Computed values

Q: What does HSEsol give for CsHgScSe3 [P21/m, #11]?
A: The calculated minimum direct band gap is 1.95 eV, the calculated fundamental gap including spin–orbit effects is 1.84 eV, the density is 5.75 g/cm³ and the energy relative to the most stable decomposition products is 40 meV atom⁻¹.

Task: estimate the vdW-DF3-opt2 result for Ta2In2CS2 [R-3m, #166].
Answer: magnetization M 0.0 μ_B/atom

Task: estimate the r2SCAN meta-GGA result for Li2Y2MgZr3N7 [R3m].
Answer: magnetization M 0.0 μ_B/atom

Q: What does r2SCAN, for the best-conducting or the mean polarisation give for CaY3O2N2 [C2/m, #12]?
A: The lowest plasmon energy (best-conducting or mean polarization) is 2.04 eV.

Q: What does r2SCAN meta-GGA give for ScPt2Al [P63/mmc, #194]?
A: The average volume per atom is 17 Å³ per atom.

Q: What does MPB, on r2SCAN with the gap of HSE06 give for AlSi4C4N [Cmc21, #36]?
A: The shortest wavelength with anomalous dispersion in a waveguide is 504 nm.

Task: estimate the r2SCAN meta-GGA result for CaAl3C3 [P63/mmc, #194].
Answer: density 2.95 g/cm³, energy relative to the most stable decomposition products 161 meV atom⁻¹, cohesive energy Ec 5.25 eV per atom and DOS at EF 0.50 per eV per atom

Task: estimate the r2SCAN meta-GGA result for LiZnInAsP [Pmm2].
Answer: density 4.71 g/cm³, energy relative to the most stable decomposition products 38 meV atom⁻¹ and cohesive energy Ec 2.85 eV per atom

Q: What does r2SCAN meta-GGA give for CrRh3O6 [R3, #146]?
A: The shear modulus G is 111 GPa and the modulus of elasticity in tension is 289 GPa.

Q: What does r2SCAN meta-GGA give for spinel Mg2GeO4?
A: The Debye velocity vD is 5.52 km/s, the longitudinal sound velocity along the fastest direction is 8.87 km/s, the minimum acoustic velocity v_min over all propagation directions is 4.48 km/s, the polycrystalline acoustic impedance is 37.6 MRayl and the minimum lattice thermal conductivity at 300 K (Cahill model) is 1.57 W/mK.

Task: estimate the r2SCAN meta-GGA result for MgScGaS4 [Pnma, #62] (non-spin-polarized).
Answer: average volume per atom 21 Å³ per atom

Task: estimate the r2SCAN+U+rVV10 result for CuTiF6 [P21/c, #14].
Answer: calculated minimum direct band gap 0.92 eV

Q: What does r2SCAN meta-GGA give for SrTa2O6 [P4/mmm]?
A: The magnetization M is 0.0 μ_B/atom.

Task: estimate the r2SCAN meta-GGA result for K2SnSi3O9·H2O [P21/c].
Answer: density 3.12 g/cm³, energy relative to the most stable decomposition products 12 meV atom⁻¹ and cohesive energy Ec 5.30 eV per atom

Q: What does r2SCAN meta-GGA give for SrZr(BO3)2 [R-3, #148]?
A: The magnetization M is 0.0 μ_B/atom.

Q: What does isotropic Eliashberg theory in r2SCAN give for Nb3VB8 [P6/mmm] (spin-orbit: if heavy)?
A: The superconducting transition temperature from isotropic Eliashberg theory is 9.1 K.

Q: What does r2SCAN meta-GGA give for Sn5Sb6 [R-3m, #166]?
A: The bulk modulus K is 43 GPa.

Q: What does r2SCAN, with independent particles give for Y2Ir3Ge5 [Ibam, #72] (gap: HSE06, wavelength: 193, period: 100, width: 30, height: 150)?
A: The film RI at 193 nm is 2.23 and the 193 nm k value of the film is 2.28.

Task: estimate the r2SCAN+U result for NiMnAl2O6 [R3, #146].
Answer: largest atomic magnetic moment 2.67 μB, net magnetization 0.13 T and magnetic energy difference ΔE = E_other − EFM (lowest-energy other order) -4 meV per magnetic atom

In the lab, Ag2ZnGeS4 (tetragonal) shows a density of 4.6799 g/cm³ (calculated from X-ray lattice parameters).
Q: What does r2SCAN meta-GGA give for kesterite Ag2ZnGeS4?
A: The density is 4.66 g/cm³, the energy relative to the most stable decomposition products is -19 meV atom⁻¹ and the cohesive energy Ec is 3.33 eV per atom.

Q: What does r2SCAN+rVV10 give for the (110) surface of Ag3PS4 [Pmn21] (remark: perhaps lowered by a distortion)?
A: The surface energy σ is 0.3 J m⁻².

Q: What does r2SCAN meta-GGA give for Tl2AgAl3Si3O12 [Cc, #9]?
A: The density is 3.92 g/cm³, the energy relative to the most stable decomposition products is 35 meV atom⁻¹ and the cohesive energy Ec is 5.76 eV per atom.

Task: estimate the r2SCAN+U+rVV10 result for KNaTiCl6 [P21].
Answer: average volume per atom 25 Å³ per atom

Task: estimate the PBEsol, harmonic result for KSmO2 [P63/mmc, #194].
Answer: lowest non-acoustic phonon frequency at Γ using the PBEsol functional (negative values denote imaginary modes) 40 cm^-1, PBEsol wavenumber of the highest mode at q = 0 with no LO-TO correction 465 cm^-1, PBEsol-calculated frequency of the lowest-lying cell-doubling phonon (negative for an unstable mode) 27 cm^-1, largest imaginary phonon frequency from PBEsol (shown as negative, 0 if none) 0 cm^-1, maximum phonon frequency (PBEsol) 499 cm^-1 and average phonon wavenumber in GGA-PBEsol 240 cm^-1